| Compound | Symmetry | Case | Theory | Remark | Result |
|---|---|---|---|---|---|
| an isolated pair of neutral C and Si atoms | - | lowest electronic state found, head-on collision, by centre-of-mass energy | scalar-relativistic ωB97M-V | not checked against measurements | closest-approach distance at 1 eV 1.289 Å; closest-approach distance at 3 eV 1.235 Å; closest-approach distance at 10 eV 1.112 Å; closest-approach distance at 30 eV 0.929 Å; closest-approach distance at 100 eV 0.667 Å; closest-approach distance at 300 eV 0.4645 Å |
| amorphous SiO2 with 4.1 OH per nm² | - | reaction WF6 → WF5* + F* at a full inhibitor layer of acetic acid (bound by AcOH + OH* → C2H3O2* + H2O; 3.4 per nm²), less one molecule per cell,, 1.45 nm² cell | HSE06-D3(BJ)//r²SCAN+rVV10 | not checked against measurements; one patch of a glass that a learned potential made; the slab has a lower form | transition-state energy relative to the separated reactants 1.05 eV; activation barrier from the adsorbed state 1.47 eV; increase in TS energy caused by the inhibitor, relative to the uninhibited surface, each at its best site 0.61 eV; reaction energy from the separated reactants to the adsorbed products -0.14 eV |
| aluminum-doped TiO2 anatase (4 Al in place of titanium and 2 vacant oxygen sites in 12 formula units) | - | lowest-energy configuration in the search, zero-stress geometry, symmetry C2/c | r²SCAN+rVV10 | not checked against measurements | shortest lattice parameter 3.484 Å; intermediate unit-cell length 3.831 Å; length of the longest unit-cell vector 9.928 Å; V_cell/Z 32.88 Å³; maximum atomic displacement from ideal positions 1.23 Å |
| wurtzite AlN with Zn on 16.7% of the cation sites and Ge on 16.7% of the cation sites | - | stress-free, one quasi-random Al32Zn8Ge8N48 cell | PBEsol | not checked against measurements | a-axis lattice parameter 3.136 Å; c-axis lattice constant 5.068 Å |
| the gas-phase reaction Co(dmap)3 + H2O → Co(OH)(dmap)2 + Hdmap | - | dmap: 1-dimethylamino-2-propoxo | transition-state theory on ωB97M(2)//PBE0-D3(BJ) | not checked against measurements; a ground state's spin is unsure; the barrier from the reactants' complex may be much higher | log10 of the rate per molecule in s⁻¹ at a co-reactant partial pressure of 100 Pa and 200 °C -1.7; log10 of the rate per molecule in s⁻¹ at a co-reactant partial pressure of 100 Pa and 300 °C -1.0; log10 of the rate per molecule in s⁻¹ at a co-reactant partial pressure of 100 Pa and 400 °C -0.5 |
| CH3N(C)CHC adsorbed on Ni(111) | - | - | r²SCAN+rVV10//rev-vdW-DF2 | the same calculation in rev-vdW-DF2 missed its lab check | E_form (ref. CH4(g), NH3(g), H2(g)) 5.54 eV |
| a-InGaZnO4 (low density, 4.75 g/cc) | - | O atom (neighbours Ga at 1.93 Å (which has 5 O), In at 2.09 Å (5 O), In at 2.11 Å (6 O), In at 2.16 Å (6 O); 3.86 Å from the defect) at interstitial H (charge -1; as H on metal; nearest metals In at 1.9 Å, Zn at 1.9 Å, In at 2.3 Å, Ga at 3.1 Å and In at 3.3 Å) | HSE06 on r²SCAN geometries | such values missed their lab check; a learned potential made the glass; usually not the lowest form at this charge; includes a lasting rearrangement of the glass | ¹⁷O quadrupole coupling C_Q (eQV_zz/h) -1.94 MHz; quadrupolar asymmetry parameter η_Q 0.61 |
| SiCl4 adsorbed on bare zinc-blende ZnS(110) | - | coverage 0.82 per nm², intact | rev-vdW-DF2//r²SCAN+rVV10 | the same calculation in r2SCAN+rVV10 missed its lab check; at best metastable, as a reacted form is lower in r2SCAN+rVV10 | ΔE_ads (negative means binding) -0.46 eV |
| ZrO2 in space group Pca2₁ (No. 29) | - | (111) layer strained biaxially by 0%, no domain walls, long axis as 1 and polarization direction as 3, fluorite taken as the nonpolar reference | PBEsol | not checked against measurements | stiffness matrix element C44 82 GPa; stiffness matrix element C55 85 GPa; stiffness matrix element C66 121 GPa |
| Cu | Fm-3m | free-standing 1.24 nm thick (111) film, 6 atomic layers, with 9 N atoms/nm² adsorbed in an ordered layer on the top face, 300 K, current along [10-1] | RPBE on rescaled r²SCAN geometries | not checked against measurements | ballistic conductance normalised to width 11.6 G₀/nm; ballistic electrical conductance divided by cross-section area 0.704 ×10¹⁵ S/m²; ballistic conductance per unit area relative to bulk 0.630; σ/σ_bulk (same constant τ) 0.399; ballistic conductance ratio G/G_clean (same crystallographic direction) 0.617 |
| polar orthorhombic (Pca21) ZrO2 with Ce on 12.5% of the cation sites | - | stress-free, one quasi-random Zr28Ce4O64 cell | HSE06 | - | mean static dielectric constant at fixed strain 27.7; static relative permittivity ε_r along the long axis a at constant strain 22.7; ε_22(0), electronic plus ionic, at fixed strain 28.9; low-frequency dielectric constant along [001], the polar axis, at constant strain 31.5 |
| monoclinic Ga2O3 | - | C_i, charge +3, spin 1/2, about Cs symmetry, nucleus: Ga with 6 O at 1.87 to 2.16 Å, 2.56 Å from the atom with the most spin | HSE06 | this charge is never the stable one; the sign means little, as η is near 1 | C_Q(⁶⁹Ga) 22.1 MHz; electric field gradient asymmetry parameter 0.90 |
| Ru(0001), with a quarter layer of O in hcp hollows (2×2) | - | (dimethylamino)trimethylsilane adsorbed, 1.01 nm² cell | r²SCAN+rVV10 | - | d_min(H_molecule–Ru_surface) 2.05 Å; total Bader charge of the adsorbed molecule 0.13 e |
| clean Mo(110) | - | reaction Mo(CO)6 → Mo(CO)6* (between the inhibitors) at a full inhibitor layer of (dimethylamino)trimethylsilane (bound by SiMe3(NMe2) → SiC5H14N* + ½ H2; 2.0 per nm²), simulation cell cross-section 1.54 nm² | optB88-vdW//r²SCAN+rVV10 | not checked against measurements; the inhibitors move aside, over an unknown barrier; the top may be a constrained point on the way into the layer | transition-state energy relative to the separated reactants 0.40 eV |
| bare NiAl(110) surface | - | reaction HfCl4 → HfCl3* + Cl*, simulation cell cross-section 0.92 nm² | r²SCAN+rVV10 | this method missed its lab check on barriers | activation barrier from the adsorbed state 0.38 eV; transition-state energy relative to the separated reactants -1.17 eV |
| substitutional I at the Ir site 4.4 Å below the Al/Ir-terminated IrAl(110) surface | - | - | r²SCAN+rVV10 on rescaled rev-vdW-DF2 geometries | the same calculation in rev-vdW-DF2 missed its lab check on pure metals | substitutional formation energy E_f (μ_I from gaseous HI minus 1/2 H2, μ_Ir from bulk solid Ir) 7.74 eV |